crystal  system  theory  shortest bond length As-Ga [Å]  longest bond length As-Ga [Å]
bare GaAs(110)  surface As atom (bonded to 3 Ga; level with the surface's top heavy atom; one of 6 alike)  r2SCAN+rVV10  2.42  2.47